GGA-PBEsol gives V2GaC (R3m) (on the lattice of Ta2GaC) an average DOS within approximately ±0.2 eV of the Fermi level of 0.698 states/eV per atom, a Fermi-surface average of v_F of 2.512 10⁵ m/s, an intraband plasma frequency ω_p (isotropic average) of 3.306 eV, an ω_p (basal plane) of 3.762 eV, a free-carrier plasma energy in the c direction of 2.116 eV and a directionally averaged resistivity–mean free path product of 14.89 10⁻¹⁶ Ω m².

r2SCAN meta-GGA predicts that CdPtSn (F-43m) has an average DOS within approximately ±0.2 eV of the Fermi level of 0.383 states/eV per atom, a Fermi-surface average of v_F of 11.04 10⁵ m/s, an intraband plasma frequency ω_p (isotropic average) of 7.558 eV and a directionally averaged resistivity–mean free path product of 9.677 10⁻¹⁶ Ω m².

GGA-PBEsol gives As5BIn4 (R3m, No. 160) (at the lattice parameters of Ga4BAs5) an average DOS within approximately ±0.2 eV of the Fermi level of 0.086 states/eV per atom.

DFT-LDA predicts that AgNi5 (Cmmm, No. 65) (at the lattice parameters of Ni5In) has an average DOS within approximately ±0.2 eV of the Fermi level of 1.850 states/eV per atom, a spin polarization near E_F of -77.90 % and a max. atomic spin moment m_s of 0.559 μB.

r2SCAN-L gives Ni2HfAs2 (P-3m1) an average DOS within approximately ±0.2 eV of the Fermi level of 0.594 states/eV per atom.

HSE06 hybrid DFT gives AlCuIr2 (P4mm, No. 99) an average DOS within approximately ±0.2 eV of the Fermi level of 0.483 states/eV per atom and a Fermi-surface average of v_F of 4.803 10⁵ m/s.

optB86b-vdW gives HfS3TeZr (P3m1, No. 156) an average DOS within approximately ±0.2 eV of the Fermi level of 0.245 states/eV per atom.

r2SCAN-L predicts that GePdY2 (Amm2, No. 38) has an average DOS within approximately ±0.2 eV of the Fermi level of 0.474 states/eV per atom and a Fermi-surface average of v_F of 3.552 10⁵ m/s.

MS0 predicts that IrCuAl4 (C2/m) has an average DOS within approximately ±0.2 eV of the Fermi level of 0.286 states/eV per atom.

GGA-PBEsol gives MgPd2SrZn2 (P-3m1, No. 164) an average DOS within approximately ±0.2 eV of the Fermi level of 0.411 states/eV per atom.

WC predicts that VH (vanadium monohydride) (Cccm, No. 66) (at the lattice parameters of TaH) has an average DOS within approximately ±0.2 eV of the Fermi level of 0.522 states/eV per atom and a Fermi-surface average of v_F of 3.025 10⁵ m/s.

mBEEF gives HgO5Zn4 (I4/m, No. 87) an average DOS within approximately ±0.2 eV of the Fermi level of 0.072 states/eV per atom.